Simulation summary

* tetragonal Ca3AsPO7 (I4mm): PBE+D3(BJ) formation energy -2.22 eV/atom